ferroelectric orthorhombic hafnium oxide, C_O–N_O pair, charge 0, spin 1/2, on the O site with 4 Hf at a mean 2.18 Å and the O site with 4 Hf at a mean 2.18 Å, about C1 symmetry, nucleus: Hf with 6 O at 2.02 to 2.25 Å and 1 N at 2.53 Å, 3.6 Å from the atom with the most spin by PBEsol on HSE06 geometries (remark: the electron may be partly the host's own; the isotropic part lacks core polarization) => isotropic hyperfine coupling constant of ¹⁷⁷Hf 32.3 MHz, dipolar ¹⁷⁷Hf hyperfine coupling constant T (A∥ = a_iso + 2T) 2.98 MHz